DFT results

crystal  case  functional  remark  IP − IP_bare (each from the bulk valence band edge and averaged over both faces) [eV]
substrate-free ZrO2 film with a thickness of 6 cation layers, cut parallel to the (100) plane of the polar Pca21 crystal  polar axis c, with 1 NH3 taken up on each face per 26 Å² cell  HSE06 on r²SCAN+rVV10 geometries  not checked against measurements; the bare film is only metastable; sensitive to the arrangement of H  -1.11
vacuum-separated Hf0.5Zr0.5O2 (001) slab containing 6 cation planes and constructed from the tetragonal structure (space group P42/nmc)  indexed on a 3.6 × 3.6 × 5.2 Å cell, Hf and Zr in alternate planes, with 4 H2O taken up on each face per 26 Å² cell  HSE06 on r²SCAN+rVV10 geometries  not checked against measurements; the bare film is only metastable; it may have no barrier to the lower form; some molecules are loosely bound and turn easily; sensitive to the arrangement of H; only metastable  -0.66